Computed values

Compound	Symmetry	Method	Result
tetragonal Ag$_{2}$CuMnF$_{8}$	I$\bar{4}$m2	r²SCAN+U	nearest neighbours (Cu–F) 1.80 Å; nearest neighbours (Mn–F) 1.83 Å; nearest neighbours (Ag–F) 2.27 Å
Y4Mg5Co2	P2/m	r2SCAN meta-GGA	bulk modulus 43 GPa
orthorhombic C$_{5}$H$_{5}$NO$_{5}$S	P2$_{1}$2$_{1}$2$_{1}$	r²SCAN+rVV10	mean Bader basin volume (C) 7.2 Å³; mean Bader basin volume (H) 5.5 Å³; mean Bader basin volume (O) 16.8 Å³; mean Bader basin volume (N) 12.8 Å³; mean Bader basin volume (S) 4.1 Å³
tetragonal V$_{2}$In	I4/mmm	r2SCAN meta-GGA	volume 16.4 Å³ per atom